We ran r2SCAN+rVV10 on the reaction Hf(NEtMe)4 → C12H31HfN4* + H* (by C-H scission; Hf(NEtMe)4 = tetrakis(ethylmethylamido)hafnium) on clean Ru(0001) (1.01 nm² periodic slab model) (remark: not checked against measurements) and found that its final-state energy with products adsorbed, relative to reactants at infinite separation is -4.43 eV.
We ran PBEsol on polar orthorhombic Hf₀.₅Zr₀.₅O₂ (space group 29) with cation-site Sr at 6.25% and compensating O vacancies on 3.12% of the O sublattice (coherently strained (001) film, -2% biaxial, disorder represented by one Hf₁₅Zr₁₅Sr₂O₆₂ quasirandom cell, single ferroelectric domain, 1-axis long, 3-axis parallel to the fluorite-referenced polarization) (remark: not checked against measurements; functionals disagree widely) and found that its effective d33 of a film clamped by its substrate, along the film normal is -2.61 pm/V.
When the gas-phase oxidative addition WCp2 + H2O → WHCp2(OH) is calculated with r2SCAN-D4//ωB97X-D3(BJ) (remark: the same calculation in ωB97M-V missed its lab check on activation energies; strong spin-orbit coupling is left out), the activation enthalpy at 298 K relative to the separated reactants on the singlet surface is 6.5 kJ mol⁻¹.
When interstitial Zr in monoclinic ZrO2 (space group P21/c) (charge -1, spin 1/2, about C1 symmetry, nucleus: O with 5 Zr at 2.12 to 2.34 Å, 4.71 Å from the atom with the most spin) is calculated with DD-PBE0 on HSE06 geometries, the ¹⁷O Fermi contact term is -14.5 MHz, the b(¹⁷O) in A∥ = a + 2b is -1.24 MHz, the e²qQ/h for ¹⁷O is 1.44 MHz and the net unpaired spin inside the atomic Voronoi polyhedron is 0.006 electrons.
When the gas-phase ion-pair formation e⁻ + IrCl(PF3)2 → IrCl(PF3)⁻ + PF3⁺ + e⁻ is calculated with r2SCAN-D4//ωB97X-D3(BJ) (remark: not checked against measurements; includes a large, rough spin-orbit shift), the thermochemical reaction threshold ΔE(0 K) is 10.54 eV.
We ran r2SCAN on wurtzite GaN with substitutional Zn on 18.8% of cations, charge-compensated by N vacancies on 6.25% of the N sublattice (zero pressure, single Ga₃₉Zn₉N₄₅ SQS realization, uniform (no nucleation or domain walls) switching through the layered hexagonal structure) and found that its Ps along c (ΔP/2) is 118.9 μC/cm².
When an O atom (bonded to 2 In, 1 Ga and 1 Zn at 1.84 to 2.43 Å) in a-In–Ga–Zn–O with cation ratio In:Ga:Zn = 4:2:3 (pristine, quenched model 6) is calculated with HSE06 on r2SCAN geometries (remark: such values missed their lab check; a learned potential made the glass), the oxygen-17 quadrupolar coupling C_Q is 3.31 MHz.
When zinc- and tantalum-codoped wurtzite AlN, with 16.7% and 8.33% of cation sites occupied, respectively (single-domain, fully relaxed Al₃₆Zn₈Ta₄N₄₈ supercell, one special quasi-random structure) is calculated with r2SCAN (remark: not checked against measurements), the piezoelectric tensor element e33 is 1.49 C/m², the piezoelectric tensor element e31 is -0.48 C/m², the piezoelectric tensor element e15 is -0.25 C/m² and the e31,f piezoelectric coefficient of a substrate-clamped film is -0.98 C/m².